DFT results

[SOGGA11] spinel nickel germanate, niobium substitutional on germanium (Nb_Ge), on 1 of 4 sublattice sites: net magnetic moment of the simulation cell (spin only) = 15 μ_B, maximum spin magnetic moment on a single atom = 1.541 μ_B
[BEEF-vdW] wakefieldite (yttrium orthovanadate), aluminum substitutional on vanadium (Al_V), on 1 of 6 sublattice sites: net magnetic moment of the simulation cell (spin only) = 2 μ_B, maximum spin magnetic moment on a single atom = 0.337 μ_B
[PBEsol] BaMnPtO6 (space group P312), neutral hydrogen interstitial (H_i), calculated in a cell of 27 atoms: net magnetic moment of the simulation cell (spin only) = 4 μ_B, maximum spin magnetic moment on a single atom = 1.929 μ_B
[PBEsol] RbSnSe2S (space group P-1), phosphorus substitutional on selenium (P_Se) (5-fold site), on 1 of 12 sublattice sites: net magnetic moment of the simulation cell (spin only) = 1 μ_B, maximum spin magnetic moment on a single atom = 0.307 μ_B
[PBEsol] MgC2 (space group P42/mnm), Se substituting for C, 1 in 32: net magnetic moment of the simulation cell (spin only) = 2 μ_B, maximum spin magnetic moment on a single atom = 0.616 μ_B
[BEEF-vdW] rubidium chloride (RbCl) (space group R3m), barium substitutional on rubidium (Ba_Rb) (site 1 of 2), on 1 of 14 sublattice sites (remark: doubtful): net magnetic moment of the simulation cell (spin only) = 0.011 μ_B, maximum spin magnetic moment on a single atom = 0.000 μ_B
[PBEsol] CuAu-ordered copper indium sulfide (space group P-4m2), tungsten substitutional on indium (W_In), on 1 of 8 sublattice sites: net magnetic moment of the simulation cell (spin only) = 1 μ_B, maximum spin magnetic moment on a single atom = 0.515 μ_B
[r²SCAN] red lead (Pb3O4) (space group Pbam), iridium substitutional on lead (Ir_Pb) (site 1 of 2), on 1 of 12 sublattice sites: net magnetic moment of the simulation cell (spin only) = 1 μ_B, maximum spin magnetic moment on a single atom = 0.500 μ_B
[r²SCAN] triclinic copper tungstate (space group P-1), indium substitutional on tungsten (In_W), on 1 of 4 sublattice sites (remark: not the ground state): net magnetic moment of the simulation cell (spin only) = 3 μ_B, maximum spin magnetic moment on a single atom = 1.012 μ_B
[PBEsol] Ba2LaTaO6 (space group R-3), Cs substituting for Ba, 25% Cs: net magnetic moment of the simulation cell (spin only) = 1 μ_B, maximum spin magnetic moment on a single atom = 0.123 μ_B
[PBEsol] cadmium chromium sulfide thiospinel, phosphorus substitutional on sulfur (P_S), 12.5% P doping: net magnetic moment of the simulation cell (spin only) = 11 μ_B, maximum spin magnetic moment on a single atom = 2.845 μ_B
[r2SCAN+rVV10] pyrite-type lead dioxide, silver substitutional on lead (Ag_Pb), on 1 of 8 sublattice sites: net magnetic moment of the simulation cell (spin only) = 0.969 μ_B, maximum spin magnetic moment on a single atom = 0.332 μ_B
[optB88-vdW] TiBr2I (space group Ama2), neutral titanium vacancy (V_Ti), calculated in a cell of 32 atoms (remark: doubtful): net magnetic moment of the simulation cell (spin only) = 0.440 μ_B
[LDA] Ga3Al3As4Sb2 (space group Pmm2), neutral gallium-on-antimony antisite defect (Ga_Sb) (site 2 of 2), calculated in a cell of 24 atoms: net magnetic moment of the simulation cell (spin only) = 0.004 μ_B, maximum spin magnetic moment on a single atom = 0.001 μ_B
[PBEsol] In6P4AsSb (space group P3m1), neutral antimony-on-indium antisite defect (Sb_In) (site 5 of 6), calculated in a cell of 36 atoms (remark: doubtful): net magnetic moment of the simulation cell (spin only) = 0.129 μ_B, maximum spin magnetic moment on a single atom = 0.023 μ_B
[r²SCAN] β-CuCNS (space group P63mc), scandium substitutional on copper (Sc_Cu), on 1 of 8 sublattice sites: net magnetic moment of the simulation cell (spin only) = 2 μ_B, maximum spin magnetic moment on a single atom = 0.610 μ_B